First-principles data

With RPBE, we obtain for a (001) slab of rock-salt LiI (14.8 Å thick) (remark: doubtful: it includes the strain energy of another functional's geometry) a surface energy σ of 0.03 J m⁻².
With PBE+D4, we obtain for a neutral vacant As site (next to 4 Ga) in orthorhombic Ga₅AlAs₆ in C222, #21 (24-atom simulation cell, with respect to the elemental phases) (remark: doubtful: it includes the strain energy of another functional's geometry) an E_f of 3.29 eV.
Calculations on a (110) slab of chalcopyrite BeSnP₂ (3.8 Å thick) with GGA-PBEsol yield a computed band gap Eg of 0.97 eV.
With rSCAN, we obtain for a (111) slab of diamond cubic Si (slab thickness 12.6 Å, H-passivated) a conduction band minimum below the vacuum level of 3.76 eV.
Calculations on a neutral vacant Al site in cubic ordered Ga₀.₂₅Al₀.₇₅N in P4̄3m, #215 (32-site supercell) with DFT-LDA yield a total spin magnetic moment of the cell of 3 μB and a maximum site-projected spin moment of 0.408 μB.
Calculations on a 2D slab of orthorhombic MoVS₄ in Pmma, #51 (3 monolayers) with PBE+D3(BJ) yield a cleavage energy Ecl of 0.61 J m⁻².
Calculations on a 2D slab of trigonal HfTe₂ in P3̄m1, #164 (5 monolayers) with DFT-LDA yield a work function Φ of 4.96 eV.
With PET-MAD-S 1.6 (machine-learned potential), we obtain for a (100) slab of orthorhombic AuGa in Pnma, #62 (6.2 Å thick) a surface energy σ of 0.88 J m⁻².
With DFT-LDA, we obtain for trigonal ordered Cd₀.₇₅Zn₀.₂₅Se in P3m1, #156 (remark: doubtful: it includes the strain energy of another functional's geometry) a formation energy per atom of -0.54 eV/atom.
With r²SCAN, we obtain for P substituting for Se (4-fold site) in Ti3Se4 in P63/m (1 in 16) an energy of substitution of 0.91 eV.
Calculations on rhombohedral ordered Ga₀.₂Al₀.₈As₀.₈Sb₀.₂ in R3m, #160 with PET-MAD-S 1.6 (machine-learned potential) yield a formation energy per atom of -0.51 eV/atom.
Calculations on monoclinic Cd₂Sn₃O₈ in C2/m, #12 with GGA-PBE yield an atomic volume of 14.3 A^3/atom.
With SevenNet-0 (machine-learned potential), we obtain for orthorhombic IrPtGe₂ in Pmn2₁, #31 a K0 of 140 GPa.
With GGA-PBEsol, we obtain for a film with its surfaces parallel to the (001) planes of CoFe (thickness ≈ 8 Å, indexed as {110} in the underlying cubic cell, Cu substituted for the outermost Fe) a work function Φ of 4.92 eV.
Calculations on orthorhombic ordered Ge₀.₁₂₅Si₀.₈₇₅ in Amm2, #38 with r²SCAN yield a length of lattice vector a of 3.868 angstrom, a cell length b of 7.727 angstrom and a unit-cell parameter c of 10.92 angstrom.
With MACE-MPA-0 (machine-learned potential), we obtain for cubic Co₄Cu₅Si₃ in P4̄3m, #215 a highest zone-center phonon frequency of the computed cell of 289.3 cm^-1 and a formation energy referenced to the Fm3̄m phases of CoSi₂ and CoCu₂ of -62.30 meV/atom.
With GGA-PBE, we obtain for a (112̄0) slab of trigonal NiCuAl in P3m1, #156 (6.7 Å thick) a nearest-neighbor distance averaged over all atoms of 2.421 angstrom, a film thickness (nucleus to nucleus) of 5.763 angstrom and a shortest interatomic distance of 2.333 angstrom.
Calculations on a (001) slab of monoclinic TiW₂ in C2/m, #12 (9.0 Å thick) with EAM (force field) yield a surface energy σ of 1.99 J m⁻².
With GGA-PBEsol, we obtain for the (110) surface of Ni in Fm-3m (11.0 Å film) a nearest-neighbor distance averaged over all atoms of 2.394 angstrom, a film thickness (nucleus to nucleus) of 9.611 angstrom and a shortest interatomic distance of 2.361 angstrom.
With GGA-PBEsol, we obtain for a (001) slab of tetragonal AuCuFe₂Bi₂ in P4̄m2, #115 (15.2 Å thick) (remark: doubtful: it includes the strain energy of another functional's geometry) a surface energy σ of 0.67 J m⁻².
With GGA-PBE, we obtain for Ti2HfCN2 in Imm2 a density of electronic states g(E) within roughly 0.4 eV on either side of the Fermi level of 0.342 states/eV per atom.
Calculations on PtNiSi2 in Pmn21 with GGA-PBE yield a length of lattice vector a of 3.499 angstrom, a cell length b of 5.421 angstrom and a unit-cell parameter c of 5.856 angstrom.
With PET-OMAD-S (machine-learned potential), we obtain for Al3InAs4 in P-43m a Hill shear modulus of 31.93 GPa, an aggregate Young's modulus Y (VRH) of 81.98 GPa, a formation energy referenced to the F4̄3m phases of InAs and AlAs of 9.444 meV/atom, a νH of 0.284, an empirical-model Hv of 4.821 GPa and a longitudinal sound speed in the polycrystalline material of 4.980 km/s.
With HSE06@PBE, we obtain for a (100) slab of matlockite-type BaFI (11.5 Å thick) a computed band gap Eg of 4.52 eV.